First-principles data

1. cubic zinc sulphide, substitutional boron impurity at the zinc site, 1-in-27 replacement: r²SCAN (remark: doubtful) total magnetic moment per cell 0.250 Bohr magnetons, maximum spin magnetic moment on a single atom 0.041 Bohr magnetons
2. tetragonal MoLa₂O₆ (No. 142), substitutional sodium impurity at the molybdenum site, 1-in-4 replacement: r²SCAN total magnetic moment per cell 5 Bohr magnetons, maximum spin magnetic moment on a single atom 0.877 Bohr magnetons
3. cubic AlCuRu (No. 216), substitutional rhodium impurity at the ruthenium site, 1-in-8 replacement: N12 (remark: doubtful: the moment doesn't fit the electron count, so bands are partly filled on this k-mesh) total magnetic moment per cell 0.776 Bohr magnetons, maximum spin magnetic moment on a single atom 0.088 Bohr magnetons
4. trigonal ordered Cd₀.₁₂₅Zn₀.₈₇₅O (No. 156), neutral zinc vacancy (site 6 of 7), 64 atoms per supercell: PBEsol+D3 (remark: doubtful: the moment doesn't fit the electron count, so bands are partly filled on this k-mesh) total magnetic moment per cell 1.683 Bohr magnetons, maximum spin magnetic moment on a single atom 0.360 Bohr magnetons
5. rhombohedral Gd₄Ca₃O₉ (No. 146), substitutional lutetium impurity at the calcium site (site 2 of 3), 1-in-6 replacement: r²SCAN (remark: doubtful: this method may have relaxed the cell to another structure than the given one) total magnetic moment per cell 57 Bohr magnetons
6. tetragonal NaBiTi₂O₆ (bismuth sodium titanate) (No. 99), substitutional tin impurity at the bismuth site, 1-in-4 replacement: r2SCAN+rVV10 total magnetic moment per cell 1 Bohr magnetons, maximum spin magnetic moment on a single atom 0.203 Bohr magnetons
7. β-hafnium molybdate (No. 15), substitutional tantalum impurity at the hafnium site, 1-in-4 replacement: DFT-LDA (remark: doubtful: the moment doesn't fit the electron count, so bands are partly filled on this k-mesh) total magnetic moment per cell 0.879 Bohr magnetons, maximum spin magnetic moment on a single atom 0.200 Bohr magnetons
8. SbBrCl3 (P1), neutral Br vacancy (site 1 of 2), 30-atom cell: r2SCAN+D3(BJ) total magnetic moment per cell 1 Bohr magnetons, maximum spin magnetic moment on a single atom 0.198 Bohr magnetons
9. triclinic VMnP₂O₈F₂ (No. 2), neutral phosphorus vacancy, 28 atoms per supercell: N12 total magnetic moment per cell 3.001 Bohr magnetons, maximum spin magnetic moment on a single atom 2.007 Bohr magnetons
10. triclinic Al₂ZnSeTe₃ (No. 1), neutral zinc vacancy, 35 atoms per supercell: r2SCAN+D3(BJ) (remark: doubtful: the run may have ended in a false, metastable or unconverged electronic or spin state) total magnetic moment per cell 1.971 Bohr magnetons
11. orthorhombic CdCaBaSb₂ (No. 36), neutral antisite antimony on the cadmium sublattice, 30 atoms per supercell: BLYP (remark: doubtful: the moment doesn't fit the electron count, so bands are partly filled on this k-mesh) total magnetic moment per cell 0.667 Bohr magnetons, maximum spin magnetic moment on a single atom 0.187 Bohr magnetons
12. beta-gallium(III) selenide, substitutional titanium impurity at the gallium site (site 2 of 2), 1-in-12 replacement: DFT-LDA total magnetic moment per cell 1 Bohr magnetons, maximum spin magnetic moment on a single atom 0.831 Bohr magnetons
13. tetragonal SiO₂ (silica) (No. 122), substitutional lithium impurity at the silicon site, 12.5% Li doping: DFT-LDA total magnetic moment per cell 3 Bohr magnetons, maximum spin magnetic moment on a single atom 0.585 Bohr magnetons
14. scheelite-type lutetium orthovanadate (No. 88), substitutional gold impurity at the vanadium site, 12.5% Au doping: r²SCAN (remark: doubtful: the cell's symmetry or starting geometry may have kept it from a lower structure) total magnetic moment per cell 2 Bohr magnetons, maximum spin magnetic moment on a single atom 0.458 Bohr magnetons
15. orthorhombic CdInBr₃ (No. 62), substitutional selenium impurity at the bromine site (2-fold site), 1-in-24 replacement: r2SCAN+rVV10 total magnetic moment per cell 1 Bohr magnetons, maximum spin magnetic moment on a single atom 0.272 Bohr magnetons
16. KV3O8 (P21/m), Ba substituting for K, 1 in 4: r²SCAN total magnetic moment per cell 1 Bohr magnetons, maximum spin magnetic moment on a single atom 0.535 Bohr magnetons